Computed values

compound & space group & case & theory & remark & result \\
\hline
Rb3InI4 & Cmmm & - & PET-OMat-S (machine-learned potential) & - & volume 50.3 Å³ per atom \\
FeNbO4 & Pnc2 & - & Hartree-Fock & not the ground state & net spin moment 0.83 μB per atom \\
Mg2NiCu & Fm-3m & - & PET-OMAD-S (machine-learned potential) & - & longitudinal sound velocity v_l (polycrystalline) 5.079 km s⁻¹; polycrystalline transverse sound velocity 2.602 km s⁻¹; Debye characteristic temperature from elastic data 357.3 K \\
In4Al3N7 & R3m & - & PET-MAD-S 1.6 (machine-learned potential) & - & G_Hill 74.41 GPa; VRH-averaged elastic modulus E 193.8 GPa; elastic tensor component C11 276.8 GPa; elastic tensor component C12 105.4 GPa; elastic tensor component C13 88.32 GPa; elastic tensor component C33 357.3 GPa \\
Ag2ScBO4 & I-4 & - & PET-MAD-S 1.6 (machine-learned potential) & - & volume 12.1 Å³ per atom \\
IrCo7 & Fm-3m & on the lattice of IrRh7 & optB86b-vdW & - & net spin moment 1.68 μB per atom \\
PdAl2 & Fm-3m & (001) in-plane biaxial strain of +3.6% & HSE06 & - & average DOS within approximately ±0.2 eV of the Fermi level 0.338 states/eV per atom; avg. Fermi velocity v_F 12.00 10⁵ m/s; E(ε) − E(0) 20.00 meV per atom; mean in-plane stress σ_∥ (positive = tensile) 5.122 GPa \\
RbLiTe & P-6m2 & - & PET-OMat-S+D3(BJ) (machine-learned potential) & - & G_Hill 12.76 GPa; VRH-averaged elastic modulus E 31.35 GPa; elastic tensor component C11 43.62 GPa; elastic tensor component C12 14.67 GPa; elastic tensor component C13 7.74 GPa; elastic tensor component C33 30.34 GPa \\
CoNiSn4 & P4/mmm & - & r2SCAN & - & lattice parameter a 4.365 Å; c-axis lattice parameter 6.163 Å; theoretical density 8.378 g/cm^3; nearest-neighbor distance averaged over all atoms 2.666 Å \\
Ga4BP5 & I-4m2 & - & MGGAC & - & harmonic mean of the directional hole effective masses 0.287 mₑ \\
TiPdZn2 & F-43m & - & HSE12 & - & calculated E_gap 0.00 eV \\
PtCuAg2 & P4mm & - & MACE-MPA-0 (machine-learned potential) & - & min. optical phonon freq. at Γ (imag. as negative) 76.22 cm-1 \\
ZrGaAl2 & I4/mmm & pressure: 5 GPa & LDA & - & min. optical phonon freq. at Γ (imag. as negative) 70.84 cm-1 \\
CdIn4P4Se & R3m & +1.2% shear, axes [1-100] and [11-20] & PBE0+SOC & - & calculated E_gap 1.80 eV \\
Cu2GaScS4 & I-42m & - & PBEsol & - & bulk elastic modulus 84 GPa \\
ordered Mg0.25Cd0.25Zn0.5S0.75Se0.25 & Cm & - & WC & - & calculated E_gap 1.59 eV \\